Relaxed structures from a DFT study of an ordered monolayer of the alcohol C8H18O (R-OH → RO* + ½ H2, R = octyl) on bare Mo(110)

They can include metastable forms, forms that only their symmetry keeps from distorting, and reference structures, such as a clean host or a free molecule. Many lattices were held, and may come from another functional. Learned potentials proposed many of the starting structures, and made any amorphous part.

A slab (8 C, 17 H, 12 Mo and 1 O atoms), relaxed in rev-vdW-DF2 with the first 6 atoms held:
38
Lattice="0.9076 5.1342 0 -3.6304 2.5671 0 0 0 36" pbc="T T F"
Mo -1.815 1.284 1
Mo -2.723 3.851 1
Mo 0 3.851 1
Mo 0 0 3.223
Mo -0.908 2.567 3.223
Mo -1.815 5.134 3.223
Mo -0.003 3.853 5.45
Mo -0.921 6.42 5.447
Mo -2.732 3.862 5.453
Mo -0.931 2.614 7.633
Mo -1.822 5.146 7.591
Mo 0.86 5.147 7.636
O 0.557 3.429 9.089
C -3.033 5.794 10.517
H -0.896 5.985 10.586
H -3.094 4.702 10.692
H -0.312 3.696 10.943
H -2.67 2.332 11.012
C -1.774 6.366 11.146
C -1.671 5.994 12.625
H -1.694 4.89 12.725
H -0.426 1.043 12.751
H -1.301 2.501 13.233
H -2.564 6.361 13.17
C -1.319 1.395 13.305
C -1.208 0.976 14.77
H -0.306 5.003 14.833
H -2.689 3.758 14.922
H -1.204 6.444 15.316
H 0.036 2.622 15.423
C 0.037 1.514 15.473
C 0.15 1.075 16.934
H -3.461 2.536 16.978
H -1.32 3.905 17.112
H -0.76 1.382 17.48
C -2.244 4.206 17.633
H -2.268 5.309 17.648
H -2.171 3.86 18.676

A slab (8 C, 17 H, 12 Mo and 1 O atoms), relaxed in rev-vdW-DF2 with the first 6 atoms held:
38
Lattice="0.9076 5.1342 0 -3.6304 2.5671 0 0 0 36" pbc="T T F"
Mo -1.815 1.284 1
Mo -2.723 3.851 1
Mo 0 3.851 1
Mo 0 0 3.223
Mo -0.908 2.567 3.223
Mo -1.815 5.134 3.223
Mo -2.729 3.847 5.436
Mo -0.005 3.849 5.47
Mo -0.91 6.417 5.463
Mo -0.919 2.572 7.534
Mo 0.891 5.085 7.65
Mo -1.827 5.183 7.662
O -0.428 5.184 9.326
H -1.422 2.091 9.824
C -1.322 1.08 10.319
H -2.506 5.984 10.738
H -0.339 1.056 10.829
C -1.558 6.057 11.308
H -1.346 3.931 11.663
H -2.53 1.854 11.902
C -1.387 4.866 12.252
H 0.165 2.042 12.821
H -0.405 4.95 12.759
C -2.487 4.776 13.312
H -2.577 5.754 13.825
H -2.135 2.707 13.851
C -2.242 3.686 14.356
H -0.688 0.852 14.915
H -1.27 3.87 14.853
C -3.343 3.589 15.413
H 0.192 1.993 15.936
H -2.098 6.648 15.912
C -3.099 2.482 16.44
H -2.123 2.65 16.93
H -0.643 4.769 17.042
C 0.343 4.951 17.501
H -0.639 0.751 18.082
H 0.541 4.131 18.21

A slab (8 C, 17 H, 12 Mo and 1 O atoms), relaxed in rev-vdW-DF2 with the first 6 atoms held:
38
Lattice="0.9076 5.1342 0 -3.6304 2.5671 0 0 0 36" pbc="T T F"
Mo -1.815 1.284 1
Mo -2.723 3.851 1
Mo 0 3.851 1
Mo 0 0 3.223
Mo -0.908 2.567 3.223
Mo -1.815 5.134 3.223
Mo -2.709 3.845 5.448
Mo 0.003 3.848 5.45
Mo -0.899 6.405 5.452
Mo -0.858 2.557 7.632
Mo -1.8 5.125 7.586
Mo -2.694 7.652 7.638
O -0.586 4.242 9.095
C -0.826 4.378 10.516
H -0.575 1.037 10.605
H -1.824 4.84 10.653
H -0.865 3.361 10.951
H -2.396 7.277 11.035
C 0.258 5.217 11.167
C -0.014 5.488 12.647
H 0.284 2.148 12.75
H -0.989 6.002 12.754
H -2.487 3.244 13.216
H -0.119 4.53 13.194
C 0.169 1.197 13.308
C -0.111 1.502 14.78
H -1.084 2.026 14.866
H -2.527 5.858 14.893
H -0.236 0.551 15.334
H -1.681 4.384 15.368
C -2.654 4.909 15.45
C -2.941 5.221 16.92
H -2.617 1.884 17.041
H -0.282 3.177 16.995
H -3.066 4.275 17.477
H -0.879 5.538 17.563
C -1.848 6.064 17.576
H -2.088 6.297 18.625

A slab (16 C, 34 H, 28 Mo and 2 O atoms), relaxed in rev-vdW-DF2 with the first 14 atoms held:
80
Lattice="0 7.7012 0 -6.3532 2.5671 0 0 0 36" pbc="T T F"
Mo -1.815 1.284 1
Mo -5.446 3.851 1
Mo -2.723 3.851 1
Mo 0 3.851 1
Mo -3.63 6.418 1
Mo -0.908 6.418 1
Mo -4.538 8.985 1
Mo 0 0 3.223
Mo -3.63 2.567 3.223
Mo -0.908 2.567 3.223
Mo -4.538 5.134 3.223
Mo -1.815 5.134 3.223
Mo -5.446 7.701 3.223
Mo -2.723 7.701 3.223
Mo -1.822 1.288 5.445
Mo -6.35 6.404 5.426
Mo -0.88 6.412 5.442
Mo -5.419 3.84 5.484
Mo -2.716 3.852 5.46
Mo -3.627 6.411 5.459
Mo -4.539 8.974 5.457
Mo -0.058 0.024 7.616
Mo -0.829 2.509 7.609
Mo -1.786 5.054 7.593
Mo -4.569 5.219 7.638
Mo -5.42 7.68 7.64
Mo -2.635 7.698 7.564
Mo -3.552 2.484 7.715
O -3.263 4.292 9.063
O -5.187 9.369 9.068
H -1.049 3.664 10.285
C -3.021 4.472 10.482
C -5.348 9.316 10.505
H -2.725 5.528 10.628
H -3.453 8.335 10.571
H -0.062 6.532 10.709
H -2.265 2.479 10.781
H -5.12 2.619 10.905
C -1.932 3.521 10.947
H -4.823 7.254 10.854
H -3.974 4.303 11.02
C -4.428 8.26 11.095
H -5.942 5.323 12.146
C -1.508 3.716 12.402
H -1.104 4.738 12.54
H -2.291 7.413 12.502
C -4.2 8.414 12.599
H -0.874 1.667 12.68
H -3.818 1.731 12.807
C -0.46 2.684 12.828
H -3.624 6.366 13.002
H -2.388 3.642 13.072
C -3.204 7.383 13.13
H -5.158 8.329 13.149
H -4.459 4.374 14.029
C -6.346 5.405 14.275
H -5.903 6.409 14.417
H -0.91 6.578 14.461
H -5.781 3.334 14.568
C -2.814 7.594 14.592
C -5.337 4.34 14.705
H -2.385 8.607 14.714
H -0.87 2.799 14.951
H -2.246 5.542 14.973
C -1.816 6.554 15.099
H -3.723 7.572 15.226
H -2.974 3.431 15.918
C -4.863 4.496 16.151
H -4.411 5.497 16.279
H -5.867 8.247 16.425
H -4.308 2.414 16.502
C -3.863 3.42 16.571
C -1.409 6.753 16.559
H -0.967 7.759 16.679
H -5.74 4.474 16.825
H -0.869 4.684 16.997
C -0.424 5.691 17.049
H -2.314 6.742 17.195
H -3.518 3.565 17.607
H -0.114 5.869 18.09

A slab (16 C, 34 H, 28 Mo and 2 O atoms), relaxed in rev-vdW-DF2 with the first 14 atoms held:
80
Lattice="-9.076 2.5671 0 -0.9076 -5.1342 0 0 0 36" pbc="T T F"
Mo -2.723 -3.851 1
Mo -9.076 -1.284 1
Mo -6.353 -1.284 1
Mo -3.63 -1.284 1
Mo -0.908 -1.284 1
Mo -7.261 1.283 1
Mo -4.538 1.284 1
Mo -7.261 -2.567 3.223
Mo -4.538 -2.567 3.223
Mo -1.815 -2.567 3.223
Mo -8.168 0 3.223
Mo -5.446 0 3.223
Mo -2.723 0 3.223
Mo 0 0 3.223
Mo -0.921 -1.297 5.429
Mo -5.452 -3.842 5.467
Mo -2.73 -3.85 5.47
Mo -9.081 -1.285 5.457
Mo -6.371 -1.27 5.46
Mo -3.648 -1.264 5.454
Mo -7.262 1.307 5.452
Mo -4.627 -2.573 7.64
Mo -7.277 -2.549 7.617
Mo -1.882 -2.485 7.573
Mo -8.186 0.03 7.609
Mo -2.656 -0.034 7.623
Mo -0.946 -5.107 7.654
Mo -5.464 0.029 7.655
O -8.571 -1.613 9.06
O -3.922 0.819 9.078
H -9.37 0.47 10.293
C -8.462 -1.459 10.497
C -3.701 0.763 10.507
H -5.455 -2.425 10.615
H -3.54 -4.137 10.677
H -7.415 -1.171 10.702
H -3.889 -0.276 10.838
H -1.377 -3.317 10.989
H -8.661 -2.444 10.96
C -9.409 -0.382 11.007
C -5.496 -3.362 11.209
H -5.641 1.429 11.178
H -0.845 -0.495 12.142
C -9.025 0.117 12.401
H -7.971 0.46 12.375
C -5.056 -3.066 12.642
H -3.989 -2.765 12.632
H -5.884 -1.074 12.601
C -0.828 -1.302 12.902
H -1.876 -1.648 12.999
H -9.052 -0.714 13.132
C -5.884 -1.951 13.279
H -4.201 1.153 13.265
H -6.942 -2.274 13.355
H -2.141 -3.907 14.047
H -8.373 2.173 14.128
C -0.345 -0.741 14.24
H -4.325 -1.192 14.564
H -6.223 0.478 14.555
C -5.382 -1.514 14.652
C -2.102 -4.729 14.789
H -2.241 0.064 14.914
H -0.308 -1.557 14.987
H -5.377 -2.38 15.342
C -6.207 -0.379 15.258
H -7.262 -0.704 15.357
H -2.473 -2.2 15.976
H -9.611 -1.284 15.989
C -1.581 -4.189 16.122
H -7.457 -3.034 16.529
H -4.642 0.42 16.513
C -5.694 0.093 16.618
C -2.423 -3.044 16.685
H -3.459 -3.372 16.878
H -0.632 0.119 16.855
C -6.534 1.228 17.205
H -5.679 -0.762 17.319
H -7.579 0.909 17.353
H -2.011 -2.664 17.632
H -6.144 1.563 18.178

A slab (16 C, 34 H, 28 Mo and 2 O atoms), relaxed in rev-vdW-DF2 with the first 14 atoms held:
80
Lattice="4.538 10.2683 0 -3.6304 2.5671 0 0 0 36" pbc="T T F"
Mo -1.815 1.284 1
Mo -2.723 3.851 1
Mo 0 3.851 1
Mo -0.908 6.418 1
Mo 1.815 6.418 1
Mo 0.908 8.985 1
Mo 3.63 8.985 1
Mo 0 0 3.223
Mo -0.908 2.567 3.223
Mo -1.815 5.134 3.223
Mo 0.908 5.134 3.223
Mo 0 7.701 3.223
Mo 2.723 7.701 3.223
Mo 1.815 10.268 3.223
Mo -0.907 6.417 5.432
Mo -1.82 1.287 5.464
Mo -2.732 3.857 5.456
Mo 0.002 3.854 5.461
Mo 1.812 6.414 5.462
Mo 0.913 8.978 5.456
Mo 3.634 8.981 5.462
Mo -0.903 2.576 7.61
Mo -1.76 5.083 7.643
Mo 0.91 5.137 7.576
Mo 2.72 7.701 7.608
Mo -0.044 7.761 7.647
Mo -3.543 2.537 7.661
Mo 1.722 10.302 7.673
O 0.336 1.697 9.078
O 1.462 8.535 9.1
C 0.319 1.754 10.523
H -1.538 5.516 10.549
C 1.533 8.313 10.531
H 3.64 8.688 10.528
H 0.602 3.888 10.731
H 1.563 7.216 10.689
H -0.738 1.775 10.851
H -2.853 3.38 10.883
C 1.097 2.949 11.043
H 0.595 8.703 10.97
H 2.651 10.085 10.977
C 2.753 8.992 11.121
H -0.377 6.33 12.547
H 1.468 11.654 12.515
C 1.278 2.897 12.561
C 2.979 8.671 12.6
H 3.078 7.575 12.731
H -2.008 4.451 12.85
H 1.963 4.943 12.828
H 4.11 10.462 13.023
H 0.305 3.046 13.07
C -1.336 6.483 13.08
C 0.598 11.934 13.143
H 2.096 8.973 13.197
H -1.513 1.829 14.456
C -1.103 6.363 14.586
H 0.963 6.999 14.555
C 0.917 11.628 14.606
H 1.055 10.537 14.736
H -0.877 5.305 14.828
H -0.186 8.304 14.89
H -2.523 3.187 14.968
C -2.375 2.097 15.101
H 1.592 4.039 15.127
C 0.033 7.239 15.109
H 3.681 9.338 15.238
H 0.094 2.343 16.39
C -2.017 1.815 16.56
C 0.284 7.069 16.608
H 2.387 7.647 16.593
H 2.687 10.998 16.691
H 0.477 6 16.821
H 1.27 8.986 16.948
C -0.779 2.584 17.021
H -0.944 3.673 16.957
C 1.453 7.911 17.117
H -2.878 2.072 17.204
H -0.636 7.33 17.164
H -0.514 2.347 18.063
H 1.621 7.768 18.196

A slab (8 C, 17 H, 16 Mo and 1 O atoms), relaxed in rev-vdW-DF2 with the first 8 atoms held:
42
Lattice="5.4456 0 0 -1.8152 5.1342 0 0 0 36" pbc="T T F"
Mo 0.908 1.284 1
Mo 3.63 1.284 1
Mo 0 3.851 1
Mo 2.723 3.851 1
Mo 0 0 3.223
Mo 2.723 0 3.223
Mo -0.908 2.567 3.223
Mo 1.815 2.567 3.223
Mo 2.74 3.838 5.417
Mo 0.905 1.283 5.462
Mo 3.646 1.278 5.476
Mo 0.006 3.842 5.478
Mo 0.998 5.072 7.557
Mo 1.858 2.516 7.655
Mo 4.441 2.637 7.655
Mo -1.754 5.099 7.691
O 0.323 1.722 9.053
C 0.449 1.97 10.479
H 0.583 3.063 10.581
H 3.779 1.728 10.705
H 1.378 1.465 10.806
H 2.837 4.502 10.793
C 4.697 1.492 11.282
C 4.727 0.018 11.689
H -1.549 4.931 12.149
H 4.652 2.111 12.197
H 0.822 4.857 12.182
H 2.001 2.659 12.612
C 1.806 4.816 12.692
C 1.969 3.458 13.374
H 3.588 0.47 13.469
H -0.122 3.327 13.923
H 2.953 3.426 13.884
H 0.852 1.015 14.078
C 0.868 3.152 14.391
C 0.919 1.72 14.928
H 0.93 3.869 15.233
H 1.907 1.539 15.392
H 4.264 1.586 15.496
C -0.185 1.415 15.938
H 5.299 0.368 16.279
H -0.103 2.062 16.827

A slab (8 C, 17 H, 16 Mo and 1 O atoms), relaxed in rev-vdW-DF2 with the first 8 atoms held:
42
Lattice="-5.4456 0 0 -0.9076 -5.1342 0 0 0 36" pbc="T T F"
Mo -5.446 -3.851 1
Mo -2.723 -3.851 1
Mo -3.63 -1.284 1
Mo -0.908 -1.284 1
Mo -4.538 -2.567 3.223
Mo -1.815 -2.567 3.223
Mo -2.723 0 3.223
Mo 0 0 3.223
Mo -0.893 -1.286 5.432
Mo -5.444 -3.844 5.475
Mo -2.721 -3.848 5.469
Mo -3.607 -1.307 5.456
Mo -4.635 -2.534 7.64
Mo -5.385 -0.087 7.574
Mo -2.629 -0.005 7.617
Mo -1.791 -2.573 7.695
O -3.317 -3.44 9.049
C -3.467 -3.749 10.461
H -4.449 -4.251 10.557
H -2.669 -4.472 10.702
H -1.544 -1.55 10.771
H -4.023 -1.731 10.947
C -3.39 -2.536 11.369
C -1.979 -2.029 11.671
H -1.321 -2.89 11.899
H -3.867 -2.835 12.323
H -0.141 -0.024 12.339
H -2.659 -0.219 12.652
C -1.973 -1.062 12.857
C -0.59 -0.525 13.221
H -5.365 -1.372 13.456
H -2.401 -1.578 13.74
H -5.098 -3.717 13.916
H -2.16 -3.823 14.164
C -1.515 -4.69 14.404
C -5.566 -4.2 14.795
H -4.929 -5.071 15.034
H -1.079 -0.049 15.277
H -0.753 -2.346 15.759
C -5.571 -3.227 15.973
H -4.555 -2.867 16.205
H -5.971 -3.707 16.881

A slab (8 C, 17 H, 16 Mo and 1 O atoms), relaxed in rev-vdW-DF2 with the first 8 atoms held:
42
Lattice="3.6304 5.1342 0 -3.6304 2.5671 0 0 0 36" pbc="T T F"
Mo -1.815 1.284 1
Mo 0.908 1.284 1
Mo 0 3.851 1
Mo 2.723 3.851 1
Mo 0 0 3.223
Mo -0.908 2.567 3.223
Mo 1.815 2.567 3.223
Mo 0.908 5.134 3.223
Mo -0.893 6.405 5.433
Mo 0.898 1.289 5.461
Mo 0.013 3.85 5.467
Mo 1.821 6.411 5.462
Mo -0.897 2.562 7.595
Mo 0.88 5.157 7.586
Mo -1.76 5.095 7.668
Mo 0.06 7.655 7.654
O 0.356 1.679 9.071
H 1.808 6.208 10.284
C 0.18 1.775 10.513
H -0.016 2.838 10.747
H 2.954 4.954 10.778
C -0.96 0.877 10.955
H -2.488 4.051 10.979
H 0.286 5.353 11.975
C -1.408 1.073 12.401
H -1.738 2.12 12.55
H 1.435 4.212 12.683
C 1.074 5.257 12.751
H -0.563 0.913 13.1
H -1.467 4.625 13.677
C 0.461 5.496 14.129
H 0.092 6.538 14.191
H -0.312 3.493 14.396
C -0.682 4.535 14.456
H 1.248 5.408 14.904
H 0.379 1.311 15.403
C -1.307 4.775 15.83
H 1.949 3.247 15.882
H -2.085 2.761 16.148
C -2.443 3.804 16.151
H -0.522 4.696 16.605
H 0.747 1.438 17.139
